First-principles data

Within r2SCAN+U, Fe3Cr2SbP6O24 (P1, No. 1) is found to have a calculated electronic band gap of 0.52 eV.